Simulation summary

At the LAK level, a neutral palladium vacancy defect (8-fold site) in LaPd₂Al₄Si (space group P4/nmm) (32-atom cell, chemical potentials of the pure elements) (remark: doubtful: it includes the strain energy of another functional's geometry) shows a formation energy E_f of 2.85 eV.

According to r2SCAN+rVV10, neutral cobalt on the hafnium site in HfRh₂Co (space group P4/mmm) (32-atom cell, chemical potentials of the pure elements) (remark: doubtful: it includes the strain energy of another functional's geometry) has a formation energy E_f of 3.23 eV.

According to r2SCAN, the neutral hydrogen interstitial in Au₂Al (space group I4₁/amd) (Au-rich limit, 30-atom supercell) has a formation energy E_f of 0.93 eV.

According to AM05, the neutral hydrogen interstitial in ZnO (space group P3m1) (O-rich limit, 30-atom supercell) (remark: doubtful: it includes the strain energy of another functional's geometry) has a formation energy E_f of 1.30 eV.

According to r2SCAN, a neutral Cu vacancy in Mg3Y2Cu (space group R-3m) (24-atom cell, from the pure elements) has a formation energy E_f of 1.15 eV.

At the r2SCAN level, a neutral Ti vacancy (site 3 of 3) in Ti3VWC5 (space group R3m) (40-atom cell, from the pure elements) shows a formation energy E_f of 7.76 eV.

At the PET-OMat-S (machine-learned potential) level, a neutral aluminum vacancy defect in Ga₂AlN₂P (space group Imm2) (30-atom cell, chemical potentials of the pure elements) shows a formation energy E_f of 3.86 eV.

At the TM level, a neutral hydrogen vacancy defect in a sheet of LiH₂N (48-atom cell, chemical potentials of the pure elements) (remark: doubtful: it includes the strain energy of another functional's geometry) shows a formation energy E_f of 2.28 eV.

According to HSE06, a neutral antimony vacancy defect in Ni₅Ga₂Sb (space group I4/mmm) (32-atom cell, chemical potentials of the pure elements) (remark: doubtful: it includes the strain energy of another functional's geometry) has a formation energy E_f of 3.17 eV.

According to PET-OMAD-S (machine-learned potential), a neutral germanium vacancy defect (next to 5 Ge, 4 Nb and 1 Ti) in TiNb₂Ge₆ (space group C222) (36-atom cell, chemical potentials of the pure elements) has a formation energy E_f of 1.59 eV.

At the r2SCAN+rVV10 level, neutral manganese on the copper site (next to 8 Al and 6 Cu) in MnCu₃Al₄ (space group P4/mmm) (32-atom cell, chemical potentials of the pure elements) (remark: doubtful: it includes the strain energy of another functional's geometry) shows a formation energy E_f of -0.53 eV.

At the rev-vdW-DF2 level, neutral aluminum on the hafnium site in Hf₂NbAl (space group P4/mmm) (32-atom cell, chemical potentials of the pure elements) (remark: doubtful: it includes the strain energy of another functional's geometry) shows a formation energy E_f of -0.39 eV.

At the PBEsol level, a neutral zinc vacancy defect in MoZn₃ (space group Pm3̄m) (Zn-rich limit, 32-atom supercell) (remark: doubtful) shows a formation energy E_f of 1.72 eV.

According to MS-PBEl, a neutral Sc-on-In antisite (site 1 of 2) in ScIn2CrS6 (space group R3) (40-atom cell, from the pure elements) (remark: doubtful: it includes the strain energy of another functional's geometry) has a formation energy E_f of -3.60 eV.

At the r2SCAN level, a neutral aluminum vacancy defect in FeAlF₆ (space group R3̄) (32-atom cell, chemical potentials of the pure elements) shows a formation energy E_f of 14.07 eV.

At the r2SCAN level, a neutral Li vacancy in LiYW2O8 (space group P2/c) (48-atom cell, from the pure elements) shows a formation energy E_f of 5.93 eV.

At the PET-OMat-S (machine-learned potential) level, a neutral nickel vacancy defect (next to 2 Ge and 10 Ni) in Ni₈Ge (space group I4/mmm) (Ge-rich limit, 27-atom supercell) shows a formation energy E_f of 1.02 eV.

At the r2SCAN+SOC level, a neutral zinc vacancy defect (site 2 of 2) in MgTiRh₄Zn₂ (space group P4/mmm) (32-atom cell, chemical potentials of the pure elements) (remark: doubtful: it includes the strain energy of another functional's geometry) shows a formation energy E_f of 3.08 eV.

According to MACE-MPA-0 (machine-learned potential), the neutral boron interstitial in Rh₈Al (space group I4/mmm) (Rh-rich limit, 27-atom supercell) has a formation energy E_f of 0.02 eV.

At the HSE06 level, a neutral magnesium vacancy defect (site 2 of 3) in Ba₂Mg₄In₃Ga (space group P4̄m2) (30-atom cell, chemical potentials of the pure elements) (remark: doubtful: it includes the strain energy of another functional's geometry) shows a formation energy E_f of 1.09 eV.

At the PET-OMat-S (machine-learned potential) level, a neutral hafnium self-interstitial in SrHfO₃ (space group R3̄) (30-atom cell, chemical potentials of the pure elements) shows a formation energy E_f of 4.05 eV.

At the HSE06 level, the neutral oxygen interstitial in ScHf₆N₈ (space group Fm3̄m) (30-atom cell, chemical potentials of the pure elements) (remark: doubtful: it includes the strain energy of another functional's geometry) shows a formation energy E_f of 1.09 eV.

According to r2SCAN, a neutral arsenic vacancy defect (site 2 of 4) in In₃Al₃As₄Sb₂ (space group Cm) (36-atom cell, chemical potentials of the pure elements) (remark: doubtful) has a formation energy E_f of 3.00 eV.

According to LDA, a neutral carbon vacancy defect in YFeC (space group P4₂/mmc) (24-atom cell, chemical potentials of the pure elements) (remark: doubtful: it includes the strain energy of another functional's geometry) has a formation energy E_f of 2.09 eV.

At the PET-MAD-S 1.6 (machine-learned potential) level, a neutral palladium vacancy defect in PdAu₂In (space group P4/mmm) (32-atom cell, chemical potentials of the pure elements) shows a formation energy E_f of 0.85 eV.

At the PBEsol level, a neutral vanadium vacancy defect (site 1 of 2) in Na₂SVO₄F₃ (space group P1̄) (44-atom cell, chemical potentials of the pure elements) shows a formation energy E_f of 4.66 eV.

At the MACE-MPA-0 (machine-learned potential) level, a neutral C vacancy (site 2 of 3) in NbTi5C6 (space group P-3m1) (48-atom cell, from the pure elements) shows a formation energy E_f of 0.65 eV.

At the HSE06 level, the neutral hydrogen interstitial in Ca₂Pt₄NiGe₃ (space group P4̄m2) (30-atom cell, chemical potentials of the pure elements) (remark: doubtful: it includes the strain energy of another functional's geometry) shows a formation energy E_f of -0.05 eV.

At the r2SCAN level, a neutral iodine self-interstitial in Pb₂AuI₇ (space group P1̄) (30-atom cell, chemical potentials of the pure elements) shows a formation energy E_f of 0.73 eV.

According to PBEsol, a neutral selenium vacancy defect (next to 4 Co) in Co₅NiSe₈ (space group I4̄m2) (28-atom cell, chemical potentials of the pure elements) has a formation energy E_f of 3.39 eV.

According to HSE06, neutral hafnium on the scandium site in Sc₃Hf₅N₈ (space group R3̄m) (32-atom cell, chemical potentials of the pure elements) (remark: doubtful: it includes the strain energy of another functional's geometry) has a formation energy E_f of 0.91 eV.

According to PBEsol, neutral aluminum on the zinc site in Ti₂ZnAl₃ (space group P6₃/mmc) (36-atom cell, chemical potentials of the pure elements) has a formation energy E_f of 0.01 eV.